Q: What does PBEsol give for Ti incorporated on the Nb sublattice in ordered LiTa<sub>0.5</sub>Nb<sub>0.5</sub>O<sub>3</sub> [R3] (1 out of 4)?
A: The total magnetic moment per cell is 0.996 μ_B and the largest local magnetic moment (spin contribution) is 0.086 μ_B.

Task: estimate the revTPSS result for In incorporated on the Si sublattice (4-fold site) in ordered Ge<sub>1.5</sub>Si<sub>1.5</sub>N<sub>4</sub> [Imm2] (1 out of 6) (remark: doubtful).
Answer: total magnetic moment per cell 0.238 μ_B and largest local magnetic moment (spin contribution) 0.034 μ_B

Task: estimate the PBEsol result for Ba substituting for Cs in Cs2ZrI6 [Fm-3m] (25% Ba).
Answer: total magnetic moment per cell 1 μ_B and largest local magnetic moment (spin contribution) 0.348 μ_B

Task: estimate the r²SCAN result for N incorporated on the O sublattice (site 1 of 2) in yttrium indium oxide [R32] (1 out of 18).
Answer: total magnetic moment per cell 1 μ_B and largest local magnetic moment (spin contribution) 0.699 μ_B

Task: estimate the PBE+D3(BJ) result for N substituting for O in spinel ZnGa2O4 [Fd-3m] (6.25% N).
Answer: total magnetic moment per cell 1 μ_B and largest local magnetic moment (spin contribution) 0.215 μ_B

Q: What does LDA give for Al incorporated on the Ge sublattice in germanium nitride [I-43d] (1 out of 12)?
A: The total magnetic moment per cell is 1 μ_B and the largest local magnetic moment (spin contribution) is 0.059 μ_B.

Task: estimate the RPBE result for Sb incorporated on the Si sublattice (site 1 of 2) in ordered Hf<sub>0.5</sub>Zr<sub>0.5</sub>SiO<sub>4</sub> [I-4m2] (1 out of 6).
Answer: total magnetic moment per cell 1 μ_B and largest local magnetic moment (spin contribution) 0.338 μ_B

Q: What does optB86b-vdW give for Ge substituting for P (site 2 of 4) in B2Al3P4As [R3m] (1 in 16) (remark: doubtful: the moment doesn't fit the electron count, so bands are partly filled on this k-mesh)?
A: The total magnetic moment per cell is 0.555 μ_B and the largest local magnetic moment (spin contribution) is 0.050 μ_B.

Task: estimate the PBE+D3(BJ) result for a neutral native In interstitial in ordered In<sub>0.5</sub>Ga<sub>0.5</sub>AlSe<sub>3</sub> [R3] (cell size N<sub>atoms</sub> = 30) (remark: doubtful).
Answer: total magnetic moment per cell 0.000 μ_B and largest local magnetic moment (spin contribution) 0.000 μ_B

Q: What does PBE+D3 give for a neutral native C interstitial in ordered Sn<sub>0.125</sub>Si<sub>0.875</sub>C [Pm] (cell size N<sub>atoms</sub> = 32) (remark: doubtful: the moment doesn't fit the electron count, so bands are partly filled on this k-mesh)?
A: The total magnetic moment per cell is 1 μ_B and the largest local magnetic moment (spin contribution) is 0.520 μ_B.

Q: What does PBE give for neutral Sb on the Ge site in GeSb<sub>4</sub>Te<sub>4</sub> [P-3m1] (cell size N<sub>atoms</sub> = 36) (remark: doubtful)?
A: The total magnetic moment per cell is 0.020 μ_B and the largest local magnetic moment (spin contribution) is 0.001 μ_B.

Task: estimate the PBE result for a neutral Al vacancy defect (site 8 of 8) in ordered AlP<sub>0.375</sub>As<sub>0.625</sub> [R3m] (cell size N<sub>atoms</sub> = 48) (remark: doubtful: the moment doesn't fit the electron count, so bands are partly filled on this k-mesh).
Answer: total magnetic moment per cell 1.211 μ_B and largest local magnetic moment (spin contribution) 0.259 μ_B

Q: What does PBEsol give for N incorporated on the O sublattice (site 2 of 2) in ordered Ba<sub>0.5</sub>Sr<sub>0.5</sub>TiO<sub>3</sub> [I4mm] (N doping level: 8.33%)?
A: The total magnetic moment per cell is 1 μ_B and the largest local magnetic moment (spin contribution) is 0.542 μ_B.

Q: What does TPSS give for a neutral Hf vacancy (site 1 of 2) in Hf3ZrO8 [P2/m] (24-atom cell)?
A: The total magnetic moment per cell is 3.99 μ_B and the largest local magnetic moment (spin contribution) is 0.585 μ_B.

Task: estimate the r²SCAN result for Cd incorporated on the Al sublattice in alpha-aluminum fluoride [R-3c] (1 out of 8).
Answer: total magnetic moment per cell 1 μ_B and largest local magnetic moment (spin contribution) 0.184 μ_B

Q: What does BLYP+D3(BJ) give for C substituting for N (site 1 of 2) in β-Si3N4 [P63/m] (1 in 24)?
A: The total magnetic moment per cell is 1 μ_B and the largest local magnetic moment (spin contribution) is 0.675 μ_B.

Q: What does AM05 give for Al substituting for Si in GeSi2O6 [C2] (12.5% Al)?
A: The total magnetic moment per cell is 1 μ_B and the largest local magnetic moment (spin contribution) is 0.183 μ_B.

Q: What does PBE+rVV10L give for a neutral Ge vacancy (site 1 of 2) in Ge3SiO8 [C2/m] (48-atom cell)?
A: The total magnetic moment per cell is 3.926 μ_B and the largest local magnetic moment (spin contribution) is 0.546 μ_B.

Task: estimate the HSE06 result for In substituting for Pb (8-fold site) in alpha-Pb3V2O8 [C2] (1 in 6) (remark: doubtful).
Answer: total magnetic moment per cell 0.000 μ_B and largest local magnetic moment (spin contribution) 0.000 μ_B

Q: What does r²SCAN give for O incorporated on the F sublattice in matlockite-type SrFCl (O doping level: 12.5%)?
A: The total magnetic moment per cell is 0.999 μ_B and the largest local magnetic moment (spin contribution) is 0.694 μ_B.

Q: What does LAK give for I incorporated on the S sublattice (site 1 of 2) in ordered ZnS<sub>0.8</sub>Te<sub>0.2</sub> [I-4m2] (I doping level: 25%)?
A: The total magnetic moment per cell is 0.972 μ_B and the largest local magnetic moment (spin contribution) is 0.264 μ_B.

Task: estimate the revPBE result for P incorporated on the Se sublattice in Tl<sub>3</sub>VSe<sub>4</sub> [I-43m] (P doping level: 12.5%) (remark: doubtful: the moment doesn't fit the electron count, so bands are partly filled on this k-mesh).
Answer: total magnetic moment per cell 0.890 μ_B and largest local magnetic moment (spin contribution) 0.324 μ_B

Task: estimate the r²SCAN result for neutral N on the Al site in a sheet of aluminum nitride (cell size N<sub>atoms</sub> = 32) (remark: doubtful).
Answer: total magnetic moment per cell 0.123 μ_B and largest local magnetic moment (spin contribution) 0.024 μ_B

Q: What does PBEsol give for Cs incorporated on the Ba sublattice in ordered Ba<sub>0.5</sub>Sr<sub>0.5</sub>FI [R-3m] (1 out of 4) (remark: doubtful: the moment doesn't fit the electron count, so bands are partly filled on this k-mesh)?
A: The total magnetic moment per cell is 0.556 μ_B and the largest local magnetic moment (spin contribution) is 0.057 μ_B.

Task: estimate the PBE0 result for a neutral native Br interstitial in K<sub>3</sub>Cl<sub>2</sub>Br [P-6m2] (cell size N<sub>atoms</sub> = 24) (remark: doubtful).
Answer: total magnetic moment per cell 0.000 μ_B and largest local magnetic moment (spin contribution) 0.000 μ_B

Q: What does SCAN give for neutral Fe on the Mg site in SrMg<sub>2</sub>FeH<sub>8</sub> [P-3m1] (cell size N<sub>atoms</sub> = 36)?
A: The total magnetic moment per cell is 4 μ_B and the largest local magnetic moment (spin contribution) is 3.341 μ_B.

Task: estimate the PBE result for P incorporated on the O sublattice in SrHfCO [R3m] (1 out of 7) (remark: doubtful).
Answer: total magnetic moment per cell 0.411 μ_B and largest local magnetic moment (spin contribution) 0.044 μ_B

Task: estimate the HSE06 result for a neutral interstitial H atom in K<sub>3</sub>TaNb<sub>2</sub>O<sub>9</sub> [Amm2] (cell size N<sub>atoms</sub> = 30) (remark: doubtful).
Answer: total magnetic moment per cell 0.250 μ_B and largest local magnetic moment (spin contribution) 0.053 μ_B

Q: What does PBEsol give for Nb incorporated on the Zr sublattice (site 1 of 2) in HfZr<sub>2</sub>GeO<sub>8</sub> [Pm] (1 out of 4)?
A: The total magnetic moment per cell is 1 μ_B.

Q: What does PBEsol give for B incorporated on the Si sublattice (site 2 of 4) in silica [P1] (1 out of 8)?
A: The total magnetic moment per cell is 1 μ_B and the largest local magnetic moment (spin contribution) is 0.195 μ_B.

Task: estimate the PBEsol result for As substituting for Te in a sheet of MoTe2 (12.5% As) (remark: doubtful: the moment doesn't fit the electron count, so bands are partly filled on this k-mesh).
Answer: total magnetic moment per cell 0.746 μ_B and largest local magnetic moment (spin contribution) 0.109 μ_B

Q: What does vdW-DF-cx give for Si incorporated on the Ga sublattice (site 4 of 4) in ordered GaTe<sub>0.25</sub>Se<sub>0.25</sub>S<sub>0.5</sub> [P3m1] (1 out of 16) (remark: doubtful)?
A: The total magnetic moment per cell is 0.027 μ_B and the largest local magnetic moment (spin contribution) is 0.002 μ_B.